DFT results

α-cristobalite SiO2(101) with a single-silanol density of 4.9 nm⁻², band of the O-H stretch of weakly hydrogen-bonded OH bonded to Si (one mode per cell) at the reacting site after the step O-H* + Hf(MeCp)2Me(OMe) → O-Hf(MeCp)Me(OMe)* + MeCpH, in-plane cell area of 1.6 nm²; r2SCAN+rVV10 (remark: such values missed their lab check in r2SCAN+rVV10; the product may have lower forms; rough for a hydrogen-bonded group); anharmonic wavenumber (Morse estimate) 3540 cm-1